Computed values

## NiIr3 in R-3m, No. 166
HSE03 results
DOS within ~0.2 eV of E_F: 0.647 states/eV per atom
spin polarization around the Fermi energy: -5.77 %
maximum atom-resolved spin moment: 1.125 μ_B

## PtAg2SrGe in I4mm, No. 107
r²SCAN+SOC results
DOS within ~0.2 eV of E_F: 0.460 states/eV per atom

## AlPtIrMn in F-43m, No. 216
WC results
DOS within ~0.2 eV of E_F: 0.550 states/eV per atom
mean magnitude of the group velocity on the Fermi surface: 4.019 10⁵ m/s
spin polarization around the Fermi energy: -27.32 %
maximum atom-resolved spin moment: 3.628 μ_B

## GaIrV in I4mm, No. 107
DFT-PBEsol results
DOS within ~0.2 eV of E_F: 0.771 states/eV per atom
mean magnitude of the group velocity on the Fermi surface: 2.952 10⁵ m/s
isotropic shear modulus μ (Hill approximation): 96.78 GPa
modulus of elasticity (Hill average): 252.9 GPa
C11: 393.8 GPa
C12: 107.7 GPa

## MoZr2HfN4 in Pmmm, No. 47
DFT-r2SCAN results
DOS within ~0.2 eV of E_F: 0.354 states/eV per atom

## Ca2HfZrAs4 in P2/m
DFT-PBEsol results
DOS within ~0.2 eV of E_F: 0.157 states/eV per atom
isotropic shear modulus μ (Hill approximation): 49.13 GPa
modulus of elasticity (Hill average): 121.8 GPa
Poisson's ratio (Voigt–Reuss–Hill average): 0.240
longitudinal sound speed in the polycrystalline material: 4.849 km s⁻¹
shear sound speed (polycrystalline): 2.837 km s⁻¹

## AuPtPd2 in P4/mmm, No. 123
DFT-PBEsol results
DOS within ~0.2 eV of E_F: 1.570 states/eV per atom
mean magnitude of the group velocity on the Fermi surface: 2.677 10⁵ m/s

## PdPt6Ti in P4/mmm, No. 123
rMS-RPBEl results
DOS within ~0.2 eV of E_F: 0.890 states/eV per atom

## InCu2Ca in P4/mmm, No. 123
vdW-DF-cx results
DOS within ~0.2 eV of E_F: 0.407 states/eV per atom
mean magnitude of the group velocity on the Fermi surface: 7.388 10⁵ m/s
isotropic shear modulus μ (Hill approximation): 29.90 GPa
modulus of elasticity (Hill average): 77.83 GPa
C11: 109.3 GPa
C12: 39.68 GPa

## SnHf2N in P63/mmc, No. 194, lattice parameters set to Ti2SnN values
HSE12s results
DOS within ~0.2 eV of E_F: 0.283 states/eV per atom

## AuTa4 in I4/m, No. 87
vdW-DF3-opt2 results
DOS within ~0.2 eV of E_F: 0.847 states/eV per atom

## HfSeTe in P3m1
rVV10 results
DOS within ~0.2 eV of E_F: 0.182 states/eV per atom
mean magnitude of the group velocity on the Fermi surface: 3.189 10⁵ m/s

## ZnFr2F5 in P4/mmm, No. 123, +2% uniaxial strain parallel to [110]
DFT-HSE06 results
remark: doubtful: the average over energy may be far from the value at the Fermi level itself, and can even change the other way
DOS within ~0.2 eV of E_F: 0.709 states/eV per atom

## ordered W1.5Mo0.5Ru in Cmmm, No. 65
revTPSS results
DOS within ~0.2 eV of E_F: 0.812 states/eV per atom

## Ga2NiS4 in I-4, No. 82
r²SCAN+rVV10 results
remark: doubtful: the run may have ended in a false, metastable or unconverged electronic or spin state
DOS within ~0.2 eV of E_F: 0.427 states/eV per atom
spin polarization around the Fermi energy: -100 %

## MoCaB4 in P6/mmm, No. 191
DFT-r2SCAN results
DOS within ~0.2 eV of E_F: 0.201 states/eV per atom
isotropically averaged Drude plasma energy: 4.611 eV
Drude ħω_p (ab-plane component): 5.348 eV
ħω_p,c: 2.566 eV
⟨ρλ⟩ (orientational average): 15.31 10⁻¹⁶ Ω m²
basal-plane ρλ: 11.64 10⁻¹⁶ Ω m²

## MnSi2 in I4/mcm, No. 140
DFT-r2SCAN results
DOS within ~0.2 eV of E_F: 0.511 states/eV per atom

## 1T-TaSe2
r²SCAN+D3(BJ) results
DOS within ~0.2 eV of E_F: 0.511 states/eV per atom
mean magnitude of the group velocity on the Fermi surface: 5.283 10⁵ m/s

## GaZn2Sc3 in P-3m1, No. 164
AM05 results
DOS within ~0.2 eV of E_F: 0.801 states/eV per atom

## InCuY in P63/mmc, No. 194
AM05 results
DOS within ~0.2 eV of E_F: 0.643 states/eV per atom

## Ta2Hf2CN3 in Cmmm, No. 65
GAM results
DOS within ~0.2 eV of E_F: 0.302 states/eV per atom

## Ba2N2F in C2/c, -1% biaxial strain in the (001) plane
DFT-HSE06 results
remark: doubtful: a missing or small moment may come from starting with too little spin, or none
DOS within ~0.2 eV of E_F: 0.130 states/eV per atom

## SnCoSi in F-43m, No. 216, lattice parameters set to CoAlSi values
DFT (LDA) results
DOS within ~0.2 eV of E_F: 0.332 states/eV per atom
mean magnitude of the group velocity on the Fermi surface: 8.032 10⁵ m/s
maximum atom-resolved spin moment: 0.000 μ_B

## InBSb2 in P-4m2, No. 115, +2% uniaxial strain parallel to [100]
DFT-PBEsol results
DOS within ~0.2 eV of E_F: 0.151 states/eV per atom
elastic strain energy: 1.471 meV per atom
tension-positive uniaxial stress: 0.997 GPa